Calculated properties

Calculations on Rh2 Ru3 (C2/m, no. 12) with SevenNet-l3i5 (machine-learned potential) yield a shear modulus (Hill average) of 72.36 GPa and a Young's modulus (Hill average) of 199.7 GPa.
Calculations on Si2 Ta2 Ti3 W1 (Pm, no. 6) with MACE-MPA-0 (machine-learned potential) yield a shear modulus (Hill average) of 48.34 GPa, a Young's modulus (Hill average) of 131.3 GPa, a Poisson's ratio (Hill average) of 0.359, a longitudinal speed of sound in a polycrystal of 4.737 km/s, a transverse speed of sound in a polycrystal of 2.224 km/s and an elastic Debye temperature of 296.8 K.
Calculations on Hf1 O6 Sr2 Zr1 (C2/m, no. 12) with MACE-MPA-0+D3(BJ) (machine-learned potential) yield a shear modulus (Hill average) of 83.49 GPa, a Young's modulus (Hill average) of 213.2 GPa and an energy relative to the Pmna structure of -0.710 meV/atom.
Calculations on C6 Ta4 V1 W1 (P3m1, no. 156) with PET-OMAD-S (machine-learned potential) yield a shear modulus (Hill average) of 159.9 GPa, a Young's modulus (Hill average) of 409.6 GPa, an elastic constant C11 of 514.8 GPa, an elastic constant C12 of 187.0 GPa, an elastic constant C13 of 234.8 GPa and an elastic constant C33 of 456.5 GPa.